formula  method  remark  binding energy (isolated defects minus complex) for neutral defects [eV]
vacancy of Mo beside O on Te's site in free-standing monolayer 2H-MoTe2  r2SCAN+rVV10  not checked against measurements  0.33
O on B's site beside O on N's site in free-standing monolayer h-BN  rev-vdW-DF2  the same atoms are lower as another defect; depends on the cell's size; not checked against measurements  5.83
W-site Nb next to a S-site Cl in an unsupported 2H-WS$_{2}$ monolayer  rev-vdW-DF2  not checked against measurements  1.99